Calculated properties

At the HSE03 level, Ta substituting for Sc (next to 4 Ag, 3 Ga and 1 Zn) in Sc4Ag2ZnGa (R-3m) (1 in 16) shows an average DOS within approximately ±0.4 eV of the Fermi level of 0.610 states/eV per atom. At the WC level, ordered Mg2.5Zn0.5Cu2(110) surface (P4/mmm) (8.8 Å film) shows a WF of 3.40 eV.